Within r2SCAN+rVV10, gallium antimonate (P2_12_12, #18) is found to have a heat of formation of -1.86 eV atom⁻¹.
ZnBeSiO4 (I-4) was studied in r²SCAN, where its net spin moment equals 0.00 μB/atom.
Within r²SCAN, the (211) surface plane of manganese distannide (I4/mcm, #140) is found to have a work function φ of 4.21 eV.
The (100) surface of AgTiTaO5 (C2/m) (slab: large) was studied in the study of adsorption in HSE06+D4 (starting from r2SCAN's structures), where its CO adsorption energy (HSE06+D4) equals -0.82 eV.